DFT results

BEEF-vdW predicts that Sc2SbBi (space group P6_3/mmc, No. 194) has an electronic density of states near the Fermi level (within about 0.2 eV) of 0.232 states/eV per atom.

HISS gives MoGe (space group P2_13, No. 198) an electronic density of states near the Fermi level (within about 0.2 eV) of 0.451 states/eV per atom.

DFT (PBEsol) gives TiWRuC (space group P-6m2, No. 187) an electronic density of states near the Fermi level (within about 0.2 eV) of 0.525 states/eV per atom, a GH of 105.9 GPa, a VRH-averaged elastic modulus E of 281.7 GPa, a c11 of 458.9 GPa, a c12 of 185.7 GPa and a c13 of 174.9 GPa.

SCAN predicts that TaSi (space group P2_13, No. 198) has an electronic density of states near the Fermi level (within about 0.2 eV) of 0.300 states/eV per atom.

DFT (PBEsol) gives Lu2CuAl3 (space group P3m1, No. 156) (lattice parameters set to Y2CuAl3 values) an electronic density of states near the Fermi level (within about 0.2 eV) of 0.392 states/eV per atom, a direction-averaged ωp of 3.209 eV, a free-carrier plasma energy in the ab plane of 3.756 eV, a ρ × λ (directional average) of 24.44 10⁻¹⁶ Ω m², a ρ0λ within the basal plane of 18.59 10⁻¹⁶ Ω m² and a ρλ along the c-axis of 65.95 10⁻¹⁶ Ω m².

r2SCAN meta-GGA gives Sn2Ge4SiC (space group Fmm2, No. 42) (uniaxially strained by +2.4% along [001]) an electronic density of states near the Fermi level (within about 0.2 eV) of 0.035 states/eV per atom, an E(ε) − E(0) of 4.033 meV per atom and a tension-positive uniaxial stress of 2.495 GPa.

WC predicts that MgIrZn2 (space group I-4m2, No. 119) has an electronic density of states near the Fermi level (within about 0.2 eV) of 0.359 states/eV per atom and an avg. Fermi velocity vF of 6.491 10⁵ m/s.

HSE06 hybrid DFT predicts that MoRh2 (space group Immm, No. 71) has an electronic density of states near the Fermi level (within about 0.2 eV) of 0.688 states/eV per atom, an avg. Fermi velocity vF of 5.581 10⁵ m/s, a GH of 140.2 GPa, a VRH-averaged elastic modulus E of 364.2 GPa, a VRH Poisson's ratio of 0.299 and a polycrystalline longitudinal sound velocity of 6.402 km/s.

r2SCAN meta-GGA predicts that SnMoTe4 (space group Cm, No. 8) has an electronic density of states near the Fermi level (within about 0.2 eV) of 0.520 states/eV per atom.

WC predicts that B33 NiTi (space group Cmcm, No. 63) ((001) biaxial strain, ε = -1.5%) has an electronic density of states near the Fermi level (within about 0.2 eV) of 0.708 states/eV per atom and an avg. Fermi velocity vF of 2.076 10⁵ m/s.

DFT (PBEsol) predicts that TiVCo2As2 (space group P-4m2) has an electronic density of states near the Fermi level (within about 0.2 eV) of 0.724 states/eV per atom, a DOS spin polarization near EF of 76.87 %, a GH of 85.27 GPa, a VRH-averaged elastic modulus E of 221.4 GPa, a c11 of 298.9 GPa and a c12 of 119.6 GPa.

DFT (PBEsol) predicts that TaPb2CGe2 (space group I-4m2) has an electronic density of states near the Fermi level (within about 0.2 eV) of 0.505 states/eV per atom.

SCAN gives NbNiSi (space group P4/nmm, No. 129) an electronic density of states near the Fermi level (within about 0.2 eV) of 0.775 states/eV per atom.

r²SCAN+D3(BJ)+SOC predicts that Ti2NbMoN2 (space group Imm2) has an electronic density of states near the Fermi level (within about 0.2 eV) of 0.612 states/eV per atom.

DFT (PBEsol) predicts that MoPd6Zn (space group P4/mmm, No. 123) has an electronic density of states near the Fermi level (within about 0.2 eV) of 0.556 states/eV per atom, a GH of 89.00 GPa, a VRH-averaged elastic modulus E of 233.6 GPa, a c11 of 293.1 GPa, a c12 of 171.1 GPa and a c13 of 165.0 GPa.

HISS+SOC predicts that Pt5Zn (space group Cmmm, No. 65) has an electronic density of states near the Fermi level (within about 0.2 eV) of 0.553 states/eV per atom.

optB88-vdW predicts that HfV2WN4 (space group Pmm2, No. 25) has an electronic density of states near the Fermi level (within about 0.2 eV) of 0.360 states/eV per atom.

TASK gives MoPdNi2Ge2 (space group P4mm) (-0.5% uniaxial strain along [001]) an electronic density of states near the Fermi level (within about 0.2 eV) of 0.755 states/eV per atom.

PBEsol+SOC gives IrCu (space group Pm-3m, No. 221) an electronic density of states near the Fermi level (within about 0.2 eV) of 1.690 states/eV per atom.

DFT-LDA gives TiSnO (space group P3m1, No. 156) (lattice parameters set to HfSnO values) an electronic density of states near the Fermi level (within about 0.2 eV) of 0.829 states/eV per atom and an avg. Fermi velocity vF of 3.225 10⁵ m/s.

HSE12+SOC gives Ba2IrO4 (space group I4/mmm) (-1% biaxial strain in the (110) plane) an electronic density of states near the Fermi level (within about 0.2 eV) of 0.161 states/eV per atom, an E(ε) − E(0) of 2.160 meV per atom and an average in-plane stress (tensile positive) of -2.349 GPa.

rSCAN gives TiTeH2 (space group R-3m, No. 166) an electronic density of states near the Fermi level (within about 0.2 eV) of 0.180 states/eV per atom.

r2SCAN meta-GGA predicts that alpha-Ti (uniaxially strained by -0.5% along [11-20]) has an electronic density of states near the Fermi level (within about 0.2 eV) of 0.932 states/eV per atom, an avg. Fermi velocity vF of 3.108 10⁵ m/s, an E(ε) − E(0) of 0.212 meV per atom and a tension-positive uniaxial stress of -0.719 GPa.

r2SCAN meta-GGA predicts that Ba2Rh2Si3Ge3 (space group C2) (-2.25% uniaxial strain along [001], other dimensions held) has an electronic density of states near the Fermi level (within about 0.2 eV) of 0.398 states/eV per atom, an E(ε) − E(0) of 5.138 meV per atom and a tension-positive uniaxial stress of -3.648 GPa.

DFT (PBEsol) predicts that La2Cu (space group I4/mcm, No. 140) has an electronic density of states near the Fermi level (within about 0.2 eV) of 1.226 states/eV per atom, a GH of 5.18 GPa, a VRH-averaged elastic modulus E of 14.89 GPa, a c11 of 59.79 GPa, a c12 of 55.25 GPa and a c13 of 33.37 GPa.

LDA (VWN) gives Rh4CuAl5 (space group P-6m2, No. 187) an electronic density of states near the Fermi level (within about 0.2 eV) of 0.604 states/eV per atom.

DFT-LDA predicts that MgTi2C (space group P6_3/mmc, No. 194) has an electronic density of states near the Fermi level (within about 0.2 eV) of 0.796 states/eV per atom.

r2SCAN meta-GGA predicts that BaCu2Sn2 (space group C2/m, No. 12) has an electronic density of states near the Fermi level (within about 0.2 eV) of 0.421 states/eV per atom.

DFT (PBEsol) gives HfCoZn (space group Cmcm, No. 63) (+1.5% [100] uniaxial strain, lateral dimensions fixed) an electronic density of states near the Fermi level (within about 0.2 eV) of 0.542 states/eV per atom, an E(ε) − E(0) of 2.493 meV per atom and a tension-positive uniaxial stress of 3.606 GPa.

r²SCAN+D3(BJ)-ATM gives Al3PBi2 (space group P3m1, No. 156) an electronic density of states near the Fermi level (within about 0.2 eV) of 0.024 states/eV per atom.

WC predicts that CeCuOS (space group P4/nmm, No. 129) has an electronic density of states near the Fermi level (within about 0.2 eV) of 1.451 states/eV per atom, a DOS spin polarization near EF of 95.05 % and a max. atomic spin moment ms of 0.833 μ_B.

HSE06 hybrid DFT gives Ag3As (space group Pmmn) an electronic density of states near the Fermi level (within about 0.2 eV) of 0.147 states/eV per atom.